Simulation summary

According to PBE, intermetallic AuIn4 (Ccce, No. 68) (biaxially strained by +1.5% in the (001) plane) has a longest distance from Au to its first shell of neighbours of 2.924 Å and a strain normal to the (001) plane of -1.674 %. According to PBE, lithium gold oxide (LiAuO) (Fddd, No. 70) (under an applied pressure of 10 GPa) has a longest distance from Au to its first shell of neighbours of 2.082 Å and a change in volume of -10.83 %. According to PBE, intermetallic PdAuSn8 (C222, No. 21) (biaxially strained by -0.75% in the (001) plane) has a longest distance from Au to its first shell of neighbours of 2.938 Å and a strain normal to the (001) plane of 0.611 %.